Calculated properties

a-InGaZnO₄ (cooling rate 270 K/ps), Zn atom (bonded to 4 O; 2.83 Å from the defect) at interstitial H (charge +1; as a hydroxyl; nearest metals Zn at 2.3 Å, In at 2.5 Å, Zn at 2.8 Å, In at 2.9 Å and Zn at 3.1 Å) by HSE06 on r2SCAN geometries (remark: such values missed their lab check; a learned potential made the glass) -> ⁶⁷Zn quadrupole coupling C_Q (eQV_zz/h) 26.8 MHz